Simulation summary

With RPBE, we obtain for [1$\bar{1}$00]-tilt (11$\bar{2}$2) symmetric grain boundary in hexagonal close-packed osmium (remark: not checked against measurements) a W$_{sep}$ of 6.29 J/m2.
With RPBE, we obtain for the Σ3 (110)/(114)[1$\bar{1}$0] asymmetric tilt grain boundary in CsCl-type RuAl (remark: not checked against measurements) a W$_{sep}$ of 3.10 J/m2.
With RPBE, we obtain for the Σ61 (954)[-111] symmetric tilt grain boundary in bcc W (remark: not checked against measurements) a W$_{sep}$ of 4.94 J/m2.
Calculations on the (111) TB in C54 TiSi$_2$ (a < b < c) with r²SCAN (remark: not checked against measurements; the cut leaves faces that lie above the crystal's plain ones) yield a W$_{sep}$ of 2.90 J/m2.